DFT results

We ran rev-vdW-DF2 on the reaction SiH3Br* → SiH3* + Br* on Si-terminated ZrSi2(021) (axes c < a < b) and found that its transition-state Si–Br bond length for the bond being broken is 2.50 Å, its magnitude of the imaginary vibrational wavenumber at the saddle point, slab kept rigid is 66 1/cm, its total net Bader charge of the adsorbed species in the TS geometry is -0.31 e and its ΔZPE‡ (forward) is -0.03 eV.